DFT results

Task: estimate the r²SCAN+rVV10 result for rhombohedral KNa$_3$Li$_2$Sb$_2$ (space group R$\bar{3}$m, No. 166).
Answer: atomic volume 24 A^3/atom

Q: What does r2SCAN meta-GGA give for orthorhombic Fe$_3$B$_4$ (space group Immm, No. 71)?
A: The atomic volume is 8 A^3/atom.

Task: estimate the r²SCAN+rVV10 result for Cs3Lu2Sc7Te12 (space group C2/m).
Answer: atomic volume 31 A^3/atom

Task: estimate the r²SCAN+rVV10 result for tetragonal Mg$_{14}$SnSe$_{16}$ (space group I4/mmm, No. 139).
Answer: atomic volume 21 A^3/atom

Task: estimate the r2SCAN meta-GGA result for rhombohedral Ca$_2$ScTaO$_6$ (space group R3, No. 146).
Answer: atomic volume 12 A^3/atom

Task: estimate the r2SCAN meta-GGA result for hexagonal Ca$_9$Sb$_2$(BO$_3$)$_3$As (space group P6$_3$/mmc, No. 194).
Answer: atomic volume 18 A^3/atom

Q: What does r2SCAN meta-GGA give for tetragonal KAg$_3$Hg$_2$Ge$_2$S$_8$ (space group P$\bar{4}$, No. 81)?
A: The atomic volume is 24 A^3/atom.

Task: estimate the r2SCAN meta-GGA result for V4InB4 (space group Pmmn).
Answer: atomic volume 11 A^3/atom

Q: What does DFT (PBEsol) give for Re4TcC3 (space group P-6m2)?
A: The atomic volume is 11 A^3/atom.

Task: estimate the r2SCAN meta-GGA result for monoclinic Yb$_2$LuNbO$_6$ (space group P2$_1$/c, No. 14).
Answer: atomic volume 13 A^3/atom

Task: estimate the r2SCAN meta-GGA result for Fe6CoAl (space group P4/mmm).
Answer: atomic volume 12 A^3/atom

Task: estimate the r2SCAN meta-GGA result for Mg3Mo2F12 (space group P-421m).
Answer: atomic volume 12 A^3/atom